First-principles data

When indium replacing iridium (In_Ir) in RuIrSi2 (space group P4/mmm) (1 in 8) is calculated with DFT-r2SCAN (remark: doubtful: the cell's symmetry or starting geometry may have kept it from a lower structure), the mean distance between the dopant and its 14 nearest neighbours is 2.840 Å and the change in average atomic volume is 2.570 %.